Computed values

At the HSE06 hybrid DFT level, Ca2Ga3Zn [Cm] shows a mean density of states in a window of roughly ±0.2 eV centred on E_F of 0.272 states/eV per atom.
At the HSE06 hybrid DFT level, AgAl7 [P4/mmm] (remark: doubtful) shows a mean density of states in a window of roughly ±0.2 eV centred on E_F of 0.322 states/eV per atom.
According to optB86b-vdW, Ti3Te4 [R-3m] has a mean density of states in a window of roughly ±0.2 eV centred on E_F of 1.210 states/eV per atom, a spin polarization around the Fermi energy of 69.60 % and a largest on-site spin moment of 1.117 μB.
According to r2SCAN meta-GGA, TiMo3 [Immm] has a mean density of states in a window of roughly ±0.2 eV centred on E_F of 0.620 states/eV per atom, a ⟨v_F⟩ of 5.155 10⁵ m/s, a ħω_p (directional average) of 6.197 eV and a product of resistivity and electron mean free path, averaged over directions of 8.590 10⁻¹⁶ Ω m².